Simulation summary

crystal  space group  functional  conduction-band effective mass at 5° from the c axis [m0]  electron effective mass me* along the b direction [m0]  electron effective mass at 5° from the normal to the bc plane [m0]
KMgInCl4  P21/m  r2SCAN+rVV10  0.90  0.92  1.1